Calculated properties

In on Si's site near the interface of amorphous SiO2 on amorphous InGaZnO4 (5.5 Å into the amorphous SiO2 from interface 1, at a site bonded to 4 O) was studied in HSE06 hybrid DFT (remark: one site in one model; this method missed its lab check), where its optical (vertical) transition level ε_opt(0→-1) with respect to the valence band maximum of amorphous InGaZnO4 equals 2.93 eV, its reorganisation energy released in charge state -1 after vertical charge transition from 0 equals 2.00 eV, its optical (vertical) transition level ε_opt(-1→0) with respect to the valence band maximum of amorphous InGaZnO4 equals 0.09 eV, its reorganisation energy released in charge state 0 after vertical charge transition from -1 equals 0.84 eV and its mass-weighted displacement ΔQ between charge states 0 and -1 equals 7.3 amu^½ Å.